Relaxed structures from a DFT study of interstitial O near the interface of amorphous HfO2 on monolayer MoS2

They can include metastable forms and reference structures, such as a clean host or a free molecule. Learned potentials proposed many of the starting structures, and made any amorphous part.

A periodic cell (H8Hf46Mo16O97S32), relaxed in r2SCAN+rVV10:
199
Lattice="12.6898 0 0 0 10.9897 0 0 0 19.6023" pbc="T T T"
S 4.346 1.332 1.547
S 7.53 1.335 1.539
S 5.938 4.074 1.531
S 1.192 6.818 1.532
S 4.338 6.834 1.548
S 7.532 6.832 1.528
S 10.694 6.809 1.546
S 2.776 9.586 1.535
S 12.295 9.583 1.527
S 1.182 1.328 1.558
S 10.712 1.341 1.582
S 2.759 4.068 1.563
S 9.131 4.074 1.556
S 12.297 4.071 1.552
S 5.936 9.585 1.561
S 9.107 9.612 1.571
Mo 2.767 0.416 3.114
Mo 5.939 0.423 3.107
Mo 9.106 0.433 3.121
Mo 12.296 0.404 3.118
Mo 1.185 3.156 3.127
Mo 4.359 3.162 3.104
Mo 7.527 3.168 3.092
Mo 10.713 3.178 3.128
Mo 2.772 5.908 3.104
Mo 5.943 5.915 3.082
Mo 9.107 5.914 3.099
Mo 12.297 5.912 3.095
Mo 1.192 8.651 3.081
Mo 4.354 8.663 3.103
Mo 7.517 8.656 3.094
Mo 10.714 8.652 3.081
S 5.947 4.092 4.644
S 4.367 6.826 4.649
S 7.52 6.832 4.645
S 10.694 6.826 4.641
S 9.116 9.548 4.621
S 12.303 9.542 4.632
S 1.177 1.315 4.675
S 4.356 1.333 4.668
S 7.512 1.348 4.67
S 10.695 1.334 4.677
S 2.788 4.082 4.673
S 9.104 4.093 4.665
S 12.299 4.106 4.673
S 1.196 6.828 4.655
S 2.766 9.563 4.659
S 5.942 9.575 4.668
H 9.016 10.119 6.696
H 11.246 7.46 6.985
H 9.024 3.409 7.137
O 2.51 2.064 7.197
O 12.072 2.594 7.318
O 11.923 10.7 7.253
H 6.319 5.432 7.437
O 12.136 7.545 7.351
O 9.177 10.792 7.369
Hf 10.732 1.216 7.545
O 1.616 4.791 7.586
O 6.733 6.306 7.553
O 3.659 6.643 7.638
O 5.357 3.894 7.788
O 4.332 9.828 7.801
O 8.961 2.82 7.91
O 1.924 9.82 7.947
O 5.205 1.113 8.247
Hf 3.127 0.555 8.303
Hf 1.052 2.881 8.311
Hf 3.62 4.744 8.262
O 11.035 5.019 8.304
Hf 12.673 9.317 8.383
Hf 0.123 5.85 8.539
O 7.602 8.986 8.482
Hf 6.626 2.605 8.65
Hf 3.265 8.262 8.611
Hf 6.011 10.225 8.83
O 1.306 7.549 9.031
O 7.531 0.686 9.253
O 1.068 1.144 9.278
Hf 7.249 7.05 9.254
O 10.495 0.729 9.445
O 9.158 6.461 9.42
O 10.744 8.862 9.415
Hf 9.138 10.066 9.416
O 7.517 4.425 9.548
O 5.331 8.111 9.547
O 2.995 3.208 9.561
Hf 9.649 4.429 9.585
O 0.587 4.283 9.851
O 3.768 5.54 10.151
O 3.196 0.202 10.307
O 0.459 9.744 10.334
O 12.227 6.566 10.434
O 5.986 2.556 10.517
O 11.147 3.208 10.558
O 3.081 8.314 10.729
O 5.815 10.586 10.762
O 8.487 8.546 10.866
O 8.581 2.664 11.015
Hf 10.261 7.366 10.968
O 6.538 6.24 11.085
Hf 1.192 0.544 11.165
Hf 4.658 7.008 11.247
Hf 0.884 7.98 11.154
Hf 10.341 1.592 11.317
O 8.917 10.942 11.326
Hf 7.136 1.069 11.417
Hf 3.022 3.986 11.434
O 10.287 5.348 11.364
Hf 6.904 4.178 11.545
Hf 12.245 4.694 11.61
Hf 4.07 10.215 11.847
O 1.576 5.391 11.934
O 1.837 2.311 12.071
O 11.684 8.298 12.139
O 12.081 0.779 12.195
O 4.954 4.239 12.285
O 5.268 8.617 12.465
O 2.101 10.254 12.459
Hf 8.326 9.31 12.772
O 4.583 0.669 13.02
O 8.246 4.691 13.042
O 9.34 7.402 13.022
O 1.54 7.889 13
O 6.906 2.44 13.051
O 3.801 6.561 13.082
O 7.167 10.877 13.171
O 9.848 1.713 13.299
O 12.346 3.57 13.339
O 12.215 6.124 13.515
O 10.005 9.838 13.568
O 2.862 4.015 13.671
Hf 1.882 6.078 13.94
Hf 11.231 0.368 14.13
Hf 1.378 2.607 14.105
Hf 11.154 7.938 14.126
O 6.079 5.965 14.177
Hf 8.58 3.031 14.289
Hf 5.048 7.739 14.294
Hf 1.676 9.465 14.348
Hf 5.948 0.922 14.423
Hf 4.725 4.451 14.429
Hf 8.105 6.304 14.397
O 7.224 8.336 14.386
O 1.751 0.57 14.638
O 12.334 9.614 14.553
O 3.66 9.195 14.775
O 4.84 2.509 15.145
Hf 11.632 4.808 15.056
O 10.014 6.121 15.15
O 12.488 1.798 15.326
O 0.996 4.617 15.269
O 1.609 7.545 15.331
O 10.252 3.309 15.426
O 3.547 5.834 15.426
O 7.842 4.545 15.523
O 7.573 1.794 15.556
O 5.78 10.367 15.682
O 10.192 0.591 15.784
O 9.987 8.742 15.94
O 12.026 6.941 16.019
O 2.301 2.619 16.085
O 5.29 7.832 16.316
O 7.92 6.992 16.525
Hf 7.094 8.93 16.525
O 5.347 4.515 16.611
O 1.728 9.716 16.591
Hf 1.308 0.755 16.679
Hf 3.95 9.56 16.809
Hf 11.255 2.181 16.989
Hf 4.275 2.472 17.104
O 11.876 4.26 17.084
Hf 10.264 7.074 17.099
Hf 1.276 4.026 17.24
Hf 0.982 7.758 17.188
O 3.371 0.564 17.289
Hf 7.252 5.092 17.343
Hf 10.272 10.271 17.345
O 8.115 10.487 17.296
O 12.105 0.18 17.357
Hf 3.877 5.997 17.411
Hf 7.763 1.562 17.524
O 1.723 5.938 17.761
O 3.14 7.945 17.763
O 5.823 1.576 17.942
O 0.524 2.292 17.959
O 3.292 4.015 18.035
O 11.995 8.817 17.979
O 5.69 9.418 18.121
O 9.791 1.351 18.154
O 7.825 3.439 18.162
O 9.231 5.626 18.191
O 9.392 8.521 18.385
O 5.72 6.147 18.499
O 11.891 7.416 18.509
H 9.612 4.856 18.627
H 5.908 10.254 18.557
H 5.88 6.979 18.963
H 9.527 8.315 19.316

A periodic cell (H8Hf46Mo16O97S32, charge -1, net moment 1 μB), relaxed in r2SCAN+rVV10:
199
Lattice="12.6898 0 0 0 10.9897 0 0 0 19.6023" pbc="T T T"
S 1.234 1.695 1.515
S 4.396 1.696 1.502
S 7.571 1.693 1.498
S 10.76 1.709 1.531
S 2.813 4.425 1.508
S 5.997 4.412 1.511
S 9.175 4.404 1.536
S 12.336 4.417 1.51
S 4.399 7.193 1.489
S 7.571 7.17 1.468
S 10.74 7.154 1.462
S 1.176 7.256 1.45
S 2.828 9.95 1.483
S 5.977 9.959 1.502
S 9.166 9.961 1.46
S 12.351 9.963 1.461
Mo 9.156 0.776 3.05
Mo 2.783 6.292 3.037
Mo 5.998 6.265 3.042
Mo 9.146 6.261 3.043
Mo 12.37 6.297 3.032
Mo 1.234 9.009 3.032
Mo 4.405 9.02 3.045
Mo 7.567 9.01 3.011
Mo 10.762 9.008 2.991
Mo 2.818 0.782 3.066
Mo 5.986 0.78 3.064
Mo 12.339 0.768 3.064
Mo 1.236 3.521 3.078
Mo 4.413 3.517 3.066
Mo 7.576 3.514 3.074
Mo 10.751 3.52 3.104
S 9.168 9.889 4.524
S 1.224 1.679 4.619
S 4.402 1.691 4.628
S 7.569 1.679 4.63
S 10.73 1.654 4.645
S 2.832 4.461 4.617
S 5.989 4.452 4.615
S 9.154 4.452 4.638
S 12.352 4.468 4.631
S 1.241 7.203 4.626
S 4.396 7.181 4.589
S 7.569 7.2 4.591
S 10.747 7.192 4.564
S 2.824 9.929 4.61
S 5.999 9.92 4.605
S 12.333 9.894 4.564
H 8.989 10.06 6.679
H 11.313 7.343 6.939
O 2.508 1.916 7.24
H 9.041 3.321 7.164
O 11.931 10.58 7.313
O 12.097 2.491 7.368
H 6.329 5.336 7.407
O 12.164 7.408 7.391
O 9.182 10.701 7.372
O 6.747 6.203 7.547
Hf 10.752 1.116 7.552
O 1.618 4.653 7.631
O 3.676 6.515 7.622
O 5.352 3.767 7.778
O 4.326 9.681 7.829
O 8.976 2.72 7.926
O 1.925 9.66 7.984
Hf 3.115 0.396 8.33
O 5.184 0.98 8.267
Hf 3.622 4.627 8.266
Hf 1.077 2.742 8.369
O 11.04 4.876 8.368
Hf 12.679 9.181 8.43
O 7.585 8.88 8.475
Hf 0.124 5.71 8.575
Hf 3.279 8.103 8.646
Hf 6.61 2.485 8.656
Hf 5.994 10.105 8.858
O 1.328 7.389 9.075
O 7.515 0.573 9.251
O 1.07 0.997 9.322
Hf 7.227 6.945 9.26
O 10.481 0.632 9.446
O 9.135 6.325 9.431
O 10.727 8.755 9.425
Hf 9.121 9.967 9.407
O 3.012 3.095 9.586
O 7.493 4.297 9.56
Hf 9.627 4.293 9.628
O 5.321 7.979 9.579
O 0.633 4.154 9.937
O 3.711 5.462 10.146
O 3.195 0.056 10.336
O 12.209 6.443 10.446
O 0.475 9.579 10.382
O 5.971 2.436 10.521
O 11.151 3.091 10.594
O 3.082 8.178 10.782
O 8.459 8.44 10.845
O 5.818 10.464 10.793
Hf 10.236 7.252 10.943
O 8.586 2.552 11.012
O 6.531 6.122 11.092
Hf 1.197 0.397 11.217
Hf 0.916 7.804 11.199
Hf 10.339 1.467 11.331
Hf 4.645 6.854 11.311
O 8.898 10.835 11.315
Hf 7.125 0.966 11.432
Hf 2.932 3.913 11.439
O 10.281 5.24 11.394
Hf 6.865 4.061 11.558
Hf 12.221 4.575 11.655
Hf 4.059 10.073 11.881
O 1.521 5.369 11.979
O 1.816 2.194 12.096
O 11.671 8.147 12.137
O 12.075 0.653 12.207
O 4.894 4.169 12.256
O 5.272 8.492 12.489
O 2.104 10.131 12.523
Hf 8.286 9.199 12.76
O 6.885 2.348 13.038
O 8.235 4.581 13.027
O 9.307 7.296 12.981
O 4.579 0.52 13.056
O 3.775 6.457 13.134
O 1.524 7.788 13.072
O 7.178 10.791 13.191
O 9.846 1.602 13.308
O 12.347 3.487 13.374
O 9.989 9.74 13.503
O 2.811 3.926 13.677
O 12.233 6.068 13.702
Hf 1.817 5.989 14.036
Hf 1.355 2.49 14.148
Hf 11.079 7.853 14.06
Hf 11.22 0.259 14.152
O 6.064 5.844 14.164
Hf 8.581 2.93 14.286
Hf 5.061 7.636 14.339
Hf 4.676 4.36 14.43
Hf 8.096 6.19 14.389
O 7.224 8.216 14.379
Hf 1.629 9.321 14.44
Hf 5.94 0.791 14.46
O 12.271 9.483 14.576
O 1.73 0.415 14.688
O 3.6 8.993 14.849
O 4.825 2.404 15.13
O 10.049 6.1 15.137
Hf 11.611 4.701 15.225
O 12.478 1.666 15.342
O 0.981 4.449 15.332
O 1.394 7.416 15.447
O 7.561 1.711 15.538
O 10.228 3.195 15.473
O 7.859 4.44 15.509
O 3.508 5.742 15.453
O 5.754 10.216 15.677
O 10.205 0.458 15.806
O 9.871 8.633 15.86
O 2.309 2.473 16.099
O 5.326 7.708 16.345
O 12.015 6.422 16.535
O 7.886 6.824 16.458
O 5.336 4.406 16.589
Hf 7.156 8.799 16.577
Hf 1.32 0.598 16.73
O 1.677 9.556 16.693
Hf 3.963 9.396 16.86
Hf 11.272 1.983 17.045
Hf 4.279 2.33 17.101
Hf 10.176 7.045 17.11
O 11.897 3.96 17.183
O 8.107 10.463 17.159
O 3.389 0.415 17.305
Hf 1.29 3.852 17.295
Hf 7.229 4.985 17.326
O 12.098 0.029 17.388
Hf 3.849 5.869 17.437
Hf 0.853 7.625 17.384
Hf 10.27 10.098 17.354
Hf 7.792 1.478 17.509
O 1.741 5.771 17.774
O 3.167 7.793 17.786
O 5.852 1.466 17.928
O 11.541 8.441 17.88
O 0.6 2.083 18.024
O 3.316 3.846 18.061
O 5.729 9.304 18.143
O 9.784 1.19 18.2
O 7.862 3.362 18.151
O 9.196 5.584 18.225
O 8.904 8.423 18.241
O 5.709 6.02 18.511
H 5.931 10.154 18.559
H 9.574 4.809 18.655
H 5.852 6.844 18.994
H 8.725 8.216 19.165
O 0.888 7.588 19.584

A periodic cell (H8Hf46Mo16O97S32, charge -1, net moment 1 μB), relaxed in r2SCAN+rVV10:
199
Lattice="12.6898 0 0 0 10.9897 0 0 0 19.6023" pbc="T T T"
S 10.967 6.832 1.39
S 1.405 1.435 1.526
S 4.547 1.443 1.539
S 7.712 1.429 1.493
S 10.918 1.443 1.525
S 9.331 4.141 1.491
S 12.525 4.148 1.512
S 6.129 4.174 1.514
S 1.415 6.921 1.496
S 7.712 6.94 1.459
S 4.541 6.953 1.547
S 2.994 9.696 1.511
S 6.136 9.7 1.53
S 9.315 9.742 1.504
S 12.524 9.696 1.451
S 2.976 4.176 1.558
Mo 9.354 6.022 2.987
Mo 12.495 6.005 3.039
Mo 10.924 8.679 2.958
Mo 1.399 8.757 3.037
Mo 7.737 8.764 3.035
Mo 2.971 0.519 3.096
Mo 6.146 0.527 3.087
Mo 12.498 0.519 3.065
Mo 9.307 0.554 3.069
Mo 1.397 3.253 3.106
Mo 4.564 3.269 3.102
Mo 7.722 3.257 3.051
Mo 10.92 3.268 3.077
Mo 2.98 6.015 3.093
Mo 6.151 6.016 3.055
Mo 4.565 8.775 3.09
S 9.367 9.635 4.537
S 12.47 9.625 4.549
S 1.364 1.407 4.641
S 10.891 1.428 4.632
S 7.725 1.451 4.64
S 6.17 4.199 4.625
S 9.316 4.212 4.593
S 12.49 4.198 4.634
S 1.385 6.942 4.62
S 4.584 6.934 4.635
S 7.766 6.933 4.575
S 10.896 6.912 4.569
S 2.957 9.664 4.636
S 6.176 9.672 4.639
S 4.56 1.433 4.657
S 2.986 4.19 4.668
H 9.017 10.096 6.66
H 11.306 7.432 6.866
H 8.976 3.393 7.147
O 2.479 2.052 7.248
O 11.868 10.655 7.267
O 12.027 2.566 7.356
H 6.267 5.414 7.401
O 12.13 7.507 7.365
O 9.119 10.76 7.354
Hf 10.689 1.182 7.53
O 6.691 6.278 7.543
O 1.554 4.755 7.619
O 3.607 6.6 7.638
O 5.298 3.858 7.794
O 4.275 9.786 7.821
O 8.907 2.803 7.918
O 1.871 9.775 7.968
Hf 3.073 0.512 8.323
O 5.146 1.075 8.265
Hf 3.558 4.703 8.266
O 10.984 4.972 8.348
Hf 1.004 2.846 8.351
Hf 12.625 9.281 8.404
O 7.545 8.946 8.49
Hf 0.064 5.813 8.567
Hf 3.212 8.212 8.624
Hf 6.566 2.577 8.655
Hf 5.956 10.186 8.837
O 1.257 7.503 9.071
O 7.474 0.65 9.252
O 1.008 1.098 9.298
Hf 7.183 7.004 9.256
O 10.43 0.706 9.435
O 9.094 6.413 9.436
O 10.684 8.828 9.424
Hf 9.08 10.034 9.404
O 2.945 3.186 9.598
O 7.448 4.395 9.567
Hf 9.579 4.382 9.612
O 5.273 8.063 9.553
O 0.549 4.245 9.902
O 3.67 5.533 10.158
O 3.136 0.177 10.325
O 0.403 9.7 10.362
O 5.933 2.52 10.523
O 12.156 6.529 10.454
O 11.093 3.169 10.58
O 3.028 8.293 10.745
O 5.759 10.54 10.771
O 8.423 8.511 10.865
O 8.531 2.635 11.012
Hf 10.192 7.332 10.97
O 6.467 6.203 11.094
Hf 1.129 0.517 11.194
Hf 0.83 7.933 11.184
Hf 10.282 1.545 11.324
Hf 4.592 6.97 11.265
O 8.857 10.906 11.32
Hf 7.078 1.037 11.417
O 10.224 5.315 11.395
Hf 2.916 3.993 11.454
Hf 6.831 4.144 11.573
Hf 12.167 4.647 11.637
Hf 4.002 10.178 11.857
O 1.462 5.413 11.972
O 1.749 2.301 12.091
O 12.012 0.744 12.207
O 11.607 8.246 12.157
O 4.868 4.199 12.288
O 5.186 8.575 12.492
O 2.039 10.236 12.483
Hf 8.234 9.273 12.769
O 4.519 0.638 13.018
O 6.855 2.412 13.046
O 9.257 7.368 13.03
O 1.503 7.875 13.026
O 8.179 4.673 13.067
O 3.72 6.494 13.082
O 7.098 10.85 13.167
O 9.776 1.684 13.307
O 12.277 3.58 13.377
O 9.902 9.811 13.581
O 2.756 4.017 13.688
O 12.172 6.163 13.708
Hf 1.744 6.061 13.99
Hf 1.292 2.592 14.144
Hf 11.018 7.93 14.132
Hf 11.142 0.354 14.166
O 6.015 5.932 14.189
Hf 8.527 3.01 14.311
Hf 4.936 7.677 14.311
Hf 5.88 0.908 14.42
Hf 4.621 4.455 14.437
O 7.15 8.3 14.387
Hf 1.572 9.453 14.377
Hf 8.055 6.285 14.455
O 12.232 9.598 14.546
O 1.694 0.544 14.654
O 3.536 9.102 14.805
O 4.775 2.495 15.124
Hf 11.543 4.785 15.223
O 9.983 6.167 15.215
O 12.419 1.75 15.348
O 0.924 4.558 15.334
O 3.448 5.886 15.431
O 1.331 7.538 15.367
O 7.533 1.732 15.548
O 10.17 3.259 15.477
O 7.789 4.527 15.539
O 5.67 10.331 15.641
O 10.151 0.507 15.84
O 10.001 8.639 15.956
O 2.254 2.591 16.099
O 5.189 7.79 16.334
O 12.016 6.497 16.51
Hf 6.977 8.907 16.482
O 5.252 4.501 16.571
O 7.813 7 16.582
O 1.649 9.683 16.618
Hf 1.274 0.727 16.712
Hf 3.854 9.516 16.827
Hf 11.211 2.076 17.063
Hf 4.231 2.435 17.095
O 11.83 4.055 17.178
O 3.322 0.527 17.296
Hf 1.225 3.974 17.306
Hf 10.274 7.086 17.32
Hf 0.868 7.727 17.261
O 8.079 10.355 17.326
O 12.088 0.163 17.423
Hf 7.178 5.035 17.359
Hf 3.797 5.978 17.433
Hf 10.333 10.131 17.388
Hf 7.743 1.466 17.52
O 1.68 5.897 17.848
O 3.054 7.919 17.798
O 11.786 8.587 17.838
O 5.78 1.488 17.886
O 0.568 2.209 18.031
O 3.26 3.97 18.045
O 7.711 3.353 18.139
O 9.11 5.545 18.132
O 5.598 9.419 18.109
O 9.729 1.282 18.204
O 5.64 6.064 18.509
H 5.802 10.279 18.507
O 9.452 8.545 18.618
H 9.512 4.886 18.711
H 8.53 8.633 18.878
H 5.806 6.831 19.072
O 11.174 6.497 19.516

A periodic cell (H8Hf46Mo16O97S32), relaxed in HSE06+D3(BJ):
199
Lattice="12.6898 0 0 0 10.9897 0 0 0 19.6023" pbc="T T T"
O 0.967 7.374 0.111
S 1.104 1.726 1.516
S 4.279 1.728 1.499
S 7.45 1.731 1.513
S 10.626 1.745 1.542
S 5.873 4.446 1.515
S 9.045 4.445 1.549
S 12.197 4.449 1.522
S 2.685 4.453 1.504
S 4.281 7.226 1.485
S 7.45 7.202 1.486
S 10.614 7.189 1.485
S 2.697 9.99 1.483
S 5.854 9.991 1.504
S 9.034 9.993 1.483
S 12.217 9.993 1.467
S 1.075 7.259 1.583
Mo 2.699 0.815 3.043
Mo 5.862 0.815 3.046
Mo 9.029 0.811 3.047
Mo 12.21 0.8 3.049
Mo 4.276 3.55 3.041
Mo 2.718 6.293 3.015
Mo 5.86 6.303 3.025
Mo 9.027 6.302 3.043
Mo 12.179 6.287 3.044
Mo 7.438 9.043 3.004
Mo 10.634 9.043 2.991
Mo 1.107 9.1 3.029
Mo 4.275 9.056 3.025
Mo 7.448 3.55 3.066
Mo 1.105 3.552 3.058
Mo 10.631 3.554 3.096
S 1.119 7.228 4.53
S 9.032 9.926 4.506
S 12.198 9.946 4.544
S 1.107 1.71 4.582
S 4.279 1.727 4.585
S 7.44 1.714 4.599
S 10.613 1.69 4.611
S 2.704 4.474 4.579
S 5.851 4.484 4.579
S 9.025 4.485 4.611
S 12.225 4.476 4.612
S 4.283 7.226 4.562
S 7.433 7.23 4.562
S 10.603 7.236 4.562
S 2.707 9.978 4.578
S 5.866 9.956 4.567
H 9.016 10.065 6.683
H 11.298 7.338 6.99
O 2.514 1.902 7.216
H 9.082 3.322 7.162
O 12.116 2.484 7.341
O 11.95 10.579 7.294
H 6.367 5.339 7.442
O 12.181 7.414 7.359
O 9.216 10.703 7.369
O 6.805 6.197 7.547
Hf 10.777 1.114 7.572
O 1.648 4.66 7.627
O 3.688 6.519 7.639
O 5.374 3.782 7.797
O 4.345 9.695 7.827
O 9.016 2.715 7.91
O 1.944 9.669 7.963
Hf 3.128 0.405 8.327
O 5.206 0.987 8.263
Hf 1.097 2.75 8.347
Hf 3.647 4.636 8.297
O 11.053 4.908 8.349
Hf 0.008 9.185 8.418
O 7.607 8.896 8.482
Hf 0.145 5.716 8.575
Hf 3.292 8.122 8.634
Hf 6.628 2.488 8.669
Hf 6.013 10.12 8.86
O 1.334 7.414 9.06
O 7.537 0.574 9.255
O 1.105 1.013 9.317
Hf 7.256 6.963 9.26
O 9.15 6.325 9.446
O 10.751 8.744 9.411
Hf 9.148 9.963 9.413
O 10.512 0.62 9.455
O 3.011 3.107 9.586
O 7.541 4.262 9.568
Hf 9.665 4.301 9.621
O 5.347 7.986 9.567
O 0.605 4.153 9.893
O 3.761 5.434 10.179
O 3.216 0.053 10.333
O 0.492 9.597 10.365
O 6.003 2.432 10.533
O 12.258 6.445 10.454
O 11.158 3.089 10.597
O 3.105 8.174 10.754
O 5.839 10.463 10.792
Hf 10.275 7.248 10.939
O 8.502 8.438 10.85
O 8.607 2.534 11.042
O 6.544 6.108 11.068
Hf 1.228 0.403 11.208
Hf 0.939 7.835 11.19
Hf 10.361 1.464 11.341
Hf 4.673 6.875 11.293
O 8.927 10.828 11.317
Hf 7.154 0.959 11.439
O 10.324 5.243 11.382
Hf 3.01 3.883 11.47
Hf 6.91 4.05 11.566
Hf 12.26 4.564 11.646
Hf 4.09 10.087 11.884
O 1.566 5.298 11.982
O 1.865 2.182 12.104
O 11.705 8.148 12.13
O 12.108 0.658 12.204
O 4.953 4.12 12.292
O 5.271 8.488 12.496
O 2.126 10.115 12.504
Hf 8.333 9.196 12.766
O 8.269 4.575 13.04
O 9.347 7.296 12.985
O 4.618 0.525 13.057
O 6.93 2.33 13.053
O 3.821 6.424 13.114
O 1.573 7.764 13.054
O 7.204 10.772 13.186
O 9.886 1.592 13.316
O 12.387 3.478 13.37
O 10.03 9.732 13.512
O 2.862 3.907 13.691
O 12.274 6.058 13.696
Hf 1.856 5.967 14.014
Hf 11.264 0.25 14.144
Hf 1.393 2.482 14.144
Hf 11.122 7.849 14.052
O 6.109 5.837 14.174
Hf 8.625 2.924 14.289
Hf 5.084 7.61 14.332
Hf 4.724 4.35 14.435
Hf 8.139 6.187 14.399
O 7.256 8.208 14.378
Hf 1.668 9.312 14.421
Hf 5.982 0.79 14.455
O 12.319 9.478 14.551
O 1.766 0.399 14.683
O 3.634 8.979 14.845
O 4.876 2.396 15.15
O 10.097 6.1 15.14
Hf 11.657 4.691 15.214
O 12.525 1.651 15.342
O 1.024 4.431 15.321
O 3.555 5.752 15.438
O 1.411 7.409 15.427
O 7.606 1.701 15.539
O 10.274 3.188 15.466
O 7.908 4.441 15.518
O 5.788 10.217 15.683
O 10.264 0.443 15.809
O 9.971 8.618 15.868
O 2.351 2.454 16.098
O 5.349 7.708 16.342
O 12.065 6.385 16.544
O 7.926 6.835 16.471
O 5.374 4.412 16.596
Hf 7.171 8.805 16.563
Hf 1.365 0.585 16.721
O 1.725 9.543 16.679
Hf 3.99 9.382 16.85
Hf 11.319 1.966 17.035
Hf 4.32 2.31 17.109
Hf 10.243 7.033 17.114
O 11.945 3.934 17.172
O 8.156 10.439 17.162
O 3.426 0.402 17.312
Hf 1.331 3.833 17.281
Hf 7.272 4.981 17.326
Hf 0.91 7.596 17.348
Hf 10.332 10.082 17.346
O 12.148 0.02 17.401
Hf 3.89 5.857 17.424
Hf 7.837 1.462 17.503
O 1.789 5.754 17.753
O 3.187 7.782 17.79
O 5.898 1.456 17.938
O 11.638 8.409 17.892
O 0.651 2.069 18.02
O 7.895 3.35 18.145
O 3.356 3.836 18.058
O 5.76 9.298 18.145
O 9.825 1.176 18.195
O 9.245 5.573 18.229
O 9.017 8.424 18.265
O 5.742 6.027 18.521
H 5.954 10.161 18.529
H 9.622 4.772 18.597
H 5.894 6.888 18.92
H 8.865 8.234 19.19
